At the PBEsol level, F3Ir(11-20) surface (R-3c) (12.4 Å film) shows a specific surface energy of 1.25 J/m^2.
At the PBEsol level, PPdSr(001) surface (P2_13) (12.7 Å film) shows a specific surface energy of 1.06 J/m^2.
At the r2SCAN level, Co2FeNi(11-20) surface (R3m) (7.4 Å film) shows a specific surface energy of 2.50 J/m^2.
At the HISS+SOC level, Pt2SnY2(100) surface (P4/mbm) (11.4 Å film) (remark: doubtful: it includes the strain energy of another functional's geometry) shows a specific surface energy of 1.46 J/m^2.
According to PBEsol, AuPdSb2Sn6(100) surface (C2) (5.8 Å film) (remark: doubtful: the cells may differ in a second way, such as a distortion that only some of them made, so their differences needn't come from the stated change) has a specific surface energy of 0.42 J/m^2.
At the MEAM (force field) level, the (10-11) surface of Fe2CoNi2 (R-3m) (8.5 Å film) shows a specific surface energy of 2.18 J/m^2.
According to HISS, AgAuGe2La(100) surface (I-4m2) (8.7 Å film) (remark: doubtful: it includes the strain energy of another functional's geometry) has a specific surface energy of 1.24 J/m^2.
At the LDA level, the (010) surface of Ni4GeSi3 (Pmn21) (10.4 Å film) (remark: doubtful: it includes the strain energy of another functional's geometry) shows a specific surface energy of 2.64 J/m^2.
According to HSE06, Ag2MgSSe3Si(010) surface (Cm) (8.1 Å film) has a specific surface energy of 0.39 J/m^2.
At the LDA level, Cu2Si(10-10) surface (P-62m) (4.0 Å film) (remark: doubtful: it includes the strain energy of another functional's geometry) shows a specific surface energy of 1.48 J/m^2.
At the HSE06 level, the (010) surface of TiGa2F8 (C2/m) (10.3 Å film) shows a specific surface energy of 0.32 J/m^2.
According to r²SCAN+rVV10, Al5CoNi4(100) surface (C2/m) (11.7 Å film) has a specific surface energy of 2.38 J/m^2.
According to r²SCAN+rVV10, Co3Ni(11-20) surface (R-3m) (3.7 Å film) (remark: doubtful: it includes the strain energy of another functional's geometry) has a specific surface energy of 2.87 J/m^2.
According to LDA, cubic ILi(110) surface (8.4 Å film) (remark: doubtful: it includes the strain energy of another functional's geometry) has a specific surface energy of 0.28 J/m^2.
At the rigid-ion Morse (force field) level, the (110) surface of Ni2Ge3O8 (C2/m) (9.8 Å film) shows a specific surface energy of 1.66 J/m^2.
According to AM05, AgCu2(0001) surface (P3_112) (13.0 Å film) (remark: doubtful: it includes the strain energy of another functional's geometry) has a specific surface energy of 1.47 J/m^2.
According to vdW-DF2, Ag8MgSn2(110) surface (C2/m) (3.9 Å film) (remark: doubtful: it includes the strain energy of another functional's geometry) has a specific surface energy of 0.58 J/m^2.
At the HSE06 level, CaCuMg(100) surface (P4/nmm) (16.9 Å film) (remark: doubtful: it includes the strain energy of another functional's geometry) shows a specific surface energy of 0.76 J/m^2.
At the r²SCAN+rVV10 level, CaCoNiSi2(100) surface (I-4m2) (5.8 Å film) shows a specific surface energy of 1.85 J/m^2.
According to optB88-vdW, AuBi2Sn(100) surface (Pmmn) (3.9 Å film) (remark: doubtful: it includes the strain energy of another functional's geometry) has a specific surface energy of 0.43 J/m^2.
At the r2SCAN level, the (11-20) surface of Ag3Al (P-6m2) (7.2 Å film) shows a specific surface energy of 1.07 J/m^2.
At the LDA level, Cr4Mo(100) surface (I4/m) (6.5 Å film) (remark: doubtful: it includes the strain energy of another functional's geometry) shows a specific surface energy of 3.57 J/m^2.
At the r2SCAN level, Rh5Sc4Zr(110) surface (P4/mmm) (9.0 Å film) shows a specific surface energy of 1.70 J/m^2.
According to PET-OMat-S (machine-learned potential), the (101) surface of CeCoGeH (P4/nmm) (10.4 Å film) has a specific surface energy of 1.09 J/m^2.